DFT results

BPH (P6_3mc, No. 186)
functional: HSE
calculated bandgap: 3.0 eV